Q: What does DFT (PBEsol) give for Ta₂AsP (P6̄m2)?
A: The Debye temperature from elastic constants is 422.7 K.

Q: What does DFT (PBEsol) give for AgInTeSe (Pmm2)?
A: The Debye temperature from elastic constants is 164.9 K.

Q: What does DFT-LDA give for ScCu₂InO₄ (C2/m)?
A: The Debye temperature from elastic constants is 381.5 K.

Q: What does PET-OMat-S (machine-learned potential) give for Hf₂ZrWO₈ (P4̄m2)?
A: The Debye temperature from elastic constants is 474.1 K.

Q: What does PET-MAD-S 1.6 (machine-learned potential) give for Cd₂SnS₃ (P2₁/m)?
A: The Debye temperature from elastic constants is 271.7 K.

Q: What does PET-MAD-S 1.6 (machine-learned potential) give for CuAg₃ (Pm3̄m)?
A: The Debye temperature from elastic constants is 280.2 K.

Q: What does DFT (PBEsol) give for InAlS₃ (R32)?
A: The Debye temperature from elastic constants is 371.9 K.

Task: estimate the MACE-MPA-0 (machine-learned potential) result for Mn₃Co₂IrGe₆ (Cmmm).
Answer: Debye temperature from elastic constants 403.6 K

Q: What does PET-OMAD-S (machine-learned potential) give for InPbI₃ (Cmcm)?
A: The Debye temperature from elastic constants is 96.57 K.

Task: estimate the DFT (PBEsol) result for ZrSiN₂O (Cc).
Answer: Debye temperature from elastic constants 493.1 K

Q: What does DFT-LDA give for Na2Li2TaNb3O12 (R3)?
A: The Debye temperature from elastic constants is 539.5 K.

Q: What does PET-MAD-S 1.6 (machine-learned potential) give for Al₅PAs₄ (Imm2)?
A: The Debye temperature from elastic constants is 406.1 K.

Task: estimate the r2SCAN meta-GGA result for MoW₂O₉ (Cmmm).
Answer: Debye temperature from elastic constants 616.4 K

Task: estimate the DFT (PBEsol) result for RuWO₅ (Amm2).
Answer: Debye temperature from elastic constants 525.5 K

Q: What does DFT (PBE) give for ScIn2GaO6 (R3)?
A: The Debye temperature from elastic constants is 480.5 K.

Task: estimate the r2SCAN meta-GGA result for GaAlNP (Pmn2₁).
Answer: Debye temperature from elastic constants 554.6 K

Task: estimate the PET-OMat-S (machine-learned potential) result for Zr₃CN₂ (P2₁/m).
Answer: Debye temperature from elastic constants 649.9 K

Q: What does rigid-ion Morse (force field) give for MgZnSiGeO₆ (R3)?
A: The Debye temperature from elastic constants is 652.7 K.

Task: estimate the MACE-MPA-0 (machine-learned potential) result for BaLi2GeSe4 (I-42m).
Answer: Debye temperature from elastic constants 220.3 K

Task: estimate the MACE-MPA-0 (machine-learned potential) result for SnGe2SiO8 (Pm).
Answer: Debye temperature from elastic constants 717.8 K

Task: estimate the PET-OMAD-S (machine-learned potential) result for RhSb2Se8 (P-1).
Answer: Debye temperature from elastic constants 208.0 K

Q: What does DFT (PBEsol) give for MgCdZn₂S₄ (R3m)?
A: The Debye temperature from elastic constants is 297.3 K.

Task: estimate the Stillinger-Weber (force field) result for Cd₈Se₃STe₄ (P3m1).
Answer: Debye temperature from elastic constants 221.0 K

Q: What does SevenNet-l3i5+D3(BJ) (machine-learned potential) give for Ga3AlSb4 (Cm)?
A: The Debye temperature from elastic constants is 193.0 K.